Simulation summary

We ran r2SCAN on a near-interface C vacancy at nitrided SiO2 on the polar faces of 4H-SiC (1.3 Å into the 4H-SiC from interface 1, the Si face, (0001), of 4H-SiC against nitrided SiO2, at a site bonded to 4 Si) (remark: one site in one model; shallow levels aren't counted; the defect moves or rebonds away from this site) and found that its thermodynamically stable charge state with EF at the 4H-SiC valence band maximum is 2 e and its equilibrium charge state at EF = EC in 4H-SiC is -1 e.